At the optB88-vdW//rev-vdW-DF2 level, the reaction Si2Cl6* → SiCl2SiCl3* + Cl* on Si-terminated TaSi2(10-12) precovered with 15.7 F per nm² (1.53 nm² cell) (remark: the same calculation in rev-vdW-DF2 missed its lab check on clean surfaces' barriers; the layer has a lower arrangement that the search missed; the barrier may be far too high, as the path may not begin at the reactant's lowest pose; the surface itself rearranges; counts from the reactant's rearranged layer; the top may be too high, as its layer is in a higher form than the reactant's; the search may have missed a lower arrangement of the layer; may include a further rebuilding of the surface; no saddle was found on the path) shows an apparent barrier along the proposed path, referenced to the gas-phase reactant of 1.62 eV and a gas-referenced peak energy of the proposed pathway relative to that on the bare surface of 1.93 eV.
According to r2SCAN+rVV10//rev-vdW-DF2, the reaction Al(CH3CH(CH2)CH3)3* → Al(CH3CH(CH2)CH3)2* + CH3CH(CH2)CH3* on Al/Sc-terminated Al3Sc(111) precovered with 15.3 Al per nm² (2.03 nm² surface supercell) (remark: the same calculation in rev-vdW-DF2 missed its lab check on clean surfaces' barriers; the surface itself rearranges; the layer rearranges into a higher form than its reference, and a lower one may exist; no saddle, as the path falls straight to the products; the top lies below the separated reactants or products) has an apparent barrier along the proposed path, referenced to the gas-phase reactant of -1.21 eV.
At the RPBE//rev-vdW-DF2 level, the elementary step SiH2I2* → SiH2I* + I* on the EtCp-precovered (3.4 per nm²) Si-terminated CoSi2(111) surface (1.49 nm² surface supercell) (remark: the layer has a lower arrangement that the search missed; a lower path may have been missed; no saddle, and the path may rise further) shows an apparent barrier along the proposed path, referenced to the gas-phase reactant of 2.58 eV.
At the r2SCAN+rVV10//rev-vdW-DF2 level, the reaction MoO2Cl2* → MoO2Cl* + Cl* on Si-terminated tetragonal MoSi2(112) precovered with 8.1 Cl per nm² (1.24 nm² cell) (remark: the same calculation in rev-vdW-DF2 missed its lab check on clean surfaces' barriers; the layer has a lower arrangement that the search missed; the surface itself rearranges; the layer rearranges into a higher form than its reference, and a lower one may exist; may include a further rebuilding of the surface; any barrier to entering the layer is left out; no saddle was found on the path) shows an apparent barrier along the proposed path, referenced to the gas-phase reactant of -0.81 eV.
According to rev-vdW-DF2, MoO2Br2(ads) → MoOBr2(ads) + O(ads) on Mo(321) at a NH precoverage of 12.6 nm⁻² (1.11 nm² surface supercell) (remark: this method missed its lab check on clean surfaces' barriers; the barrier may be far too high, as the top wasn't joined to the reactant; no saddle, as the path falls straight to the products) has an apparent barrier along the proposed path, referenced to the gas-phase reactant of -2.93 eV.
According to RPBE//rev-vdW-DF2, *CH3Br → *CH3 + *Br on the Hf/N-terminated HfN(100) facet (remark: no saddle, as the path falls straight to the products; a reactant or product has no intact minimum) has an apparent barrier along the proposed path, referenced to the gas-phase reactant of -0.16 eV.
At the r2SCAN+rVV10//rev-vdW-DF2 level, the reaction O3* → O2* + O* on Ir(211) precovered with 9.1 O per nm² (1.09 nm² cell) (remark: the same calculation in rev-vdW-DF2 missed its lab check on clean surfaces' barriers; the layer has a lower arrangement that the search missed; the layer rearranges into a higher form than its reference, and a lower one may exist; the search may have missed a lower arrangement of the layer; any barrier to entering the layer is left out; no saddle, as the path falls straight to the products) shows an apparent barrier along the proposed path, referenced to the gas-phase reactant of -1.41 eV.
At the RPBE//rev-vdW-DF2 level, the elementary step Si2H6* → SiH3SiH2* + H* on the Pt-precovered (17.7 per nm²) Si-terminated PtSi(011) surface, axes b < a < c (1.58 nm² surface supercell) (remark: no saddle, as the path falls straight to the products; a reactant or product has no intact minimum) shows an apparent barrier along the proposed path, referenced to the gas-phase reactant of 0.70 eV.
At the rev-vdW-DF2 level, RhCl3(ads) → RhCl2(ads) + Cl(ads) on Rh(111) at a C2H5 precoverage of 5.0 nm⁻² (1.01 nm² surface supercell) (remark: this method missed its lab check on clean surfaces' barriers; no saddle, and the path may rise further) shows an apparent barrier along the proposed path, referenced to the gas-phase reactant of -3.58 eV.
At the r2SCAN+rVV10//rev-vdW-DF2 level, the reaction AlH3(N(CH3)3)* → AlH3* + N(CH3)3* on Al/Ir-terminated IrAl(110) precovered with 9.8 F per nm² (1.02 nm² surface supercell) (remark: the same calculation in rev-vdW-DF2 missed its lab check on clean surfaces' barriers; the layer has a lower arrangement that the search missed; the surface itself rearranges; counts from the reactant's rearranged layer; the search may have missed a lower arrangement of the layer; may include a further rebuilding of the surface; no saddle was found on the path) shows an apparent barrier along the proposed path, referenced to the gas-phase reactant of -4.50 eV.
According to rev-vdW-DF2, the reaction Al(CH3CH(CH2)CH3)2(EtCp)* → Al(CH3CH(CH2)CH3)(EtCp)* + CH3CH(CH2)CH3* on Al-terminated NiAl(100) (remark: this method missed its lab check; no saddle was found on the path) has an apparent barrier along the proposed path, referenced to the gas-phase reactant of -2.84 eV.
At the RPBE//rev-vdW-DF2 level, the reaction Co(CO)3(NO)* → Co(CO)2(NO)* + CO* on Co/Si-terminated CoSi(100) precovered with 12.8 H per nm² (1.17 nm² cell) (remark: the layer rearranges into a higher form than its reference, and a lower one may exist; the barrier may be far too high, as the top wasn't joined to the reactant; no saddle, as the path falls straight to the products) shows an apparent barrier along the proposed path, referenced to the gas-phase reactant of 1.53 eV.
According to r2SCAN+rVV10//rev-vdW-DF2, the reaction SiH3N(CH3)2* → N(CH3)2* + SiH3* on Ni/Si-terminated NiSi(111) precovered with 1.9 acac per nm² (1.54 nm² cell, acac: acetylacetonate) (remark: the same calculation in rev-vdW-DF2 missed its lab check on clean surfaces' barriers; no saddle, and the path may rise further) has an apparent barrier along the proposed path, referenced to the gas-phase reactant of 0.05 eV.
According to rev-vdW-DF2, the surface reaction RuCl2(CO)3* → RuCl(CO)3* + Cl* on aluminum-terminated RuAl(100) precovered with 1.9 CH3CH(CH2)CH3/nm² (1.07 nm² surface supercell) (remark: this method missed its lab check on clean surfaces' barriers; no saddle was found on the path) has an apparent barrier along the proposed path, referenced to the gas-phase reactant of -4.38 eV.
At the r2SCAN+rVV10//rev-vdW-DF2 level, SiI3CH3* → SiI2CH3* + I* on Si-terminated HfSi(210) (b < c < a) (remark: the same calculation in rev-vdW-DF2 missed its lab check; it probably has a faster way to split; no saddle was found on the path; the top lies below the separated reactants or products) shows an apparent barrier along the proposed path, referenced to the gas-phase reactant of -2.41 eV.
According to rev-vdW-DF2, the reaction AlH3(N(CH3)3)* → AlH3* + N(CH3)3* on Al-terminated Al3Ti(110) precovered with 3.6 N(CH3)2 per nm² (1.4 nm² cell) (remark: this method missed its lab check on clean surfaces' barriers; getting through the layer probably has a higher barrier; no saddle, as the path falls straight to the products; the top lies below the separated reactants or products) has an apparent barrier along the proposed path, referenced to the gas-phase reactant of -0.60 eV.